Experimentally, SnSe2 (P-3m1) has an electron affinity of 5.18 eV (n-type). DFT-LDA predicts that an ultrathin sheet of CdI2-type SnSe2 (number of layers: 1) has an electron affinity of 5.5 eV.
WC gives Al2 Ni1 Ta1 [I-4m2] a density of states within about 0.2 eV of the Fermi level of 0.756 states/eV per atom and a mean Fermi velocity of 3.172 10⁵ m/s.
DFT (PBEsol) gives a (100) thin film of Si1 Ti1 (with a thickness of about 7 Å) a work function of 4.0 eV.
DFT (PBE) predicts that a (0001) slab of hcp Rh [P6_3/mmc] (8.8 Å slab) has a mean distance to the nearest neighbour of 2.682 Å, a distance between the film's outermost nuclei of 6.525 Å and a shortest distance between two atoms of 2.682 Å.
Measurements on Pd (fcc, Fm-3m) find a mean surface energy of 2.1 J/m². optB86b-vdW predicts that a (111) slab of Pd [Fm-3m] (6.7 Å slab) (remark: doubtful: it includes the strain energy of another functional's geometry) has a surface energy of 1.8 J/m2.
DFT (PBEsol) predicts that C1 Fe3 In1 [Pm-3m] has a volume of 11 Å³/atom.
In the lab, Ge2 W1 (I4/mmm) shows a = 3.32, c = 8.192 Å (β, MoSi2 type, synthesised at high pressure). DFT (PBEsol) predicts that Ge2 W1 [I4/mmm] has a lattice constant a of 3.305 Å and a lattice constant c of 8.193 Å.
DFT (PBEsol) gives Al2NP [R3m] a lattice constant a of 3.446 Å, a lattice constant c of 17.44 Å, a density of 2.749 g/cm³, a mean distance to the nearest neighbour of 2.027 Å and a shortest distance between two atoms of 1.901 Å.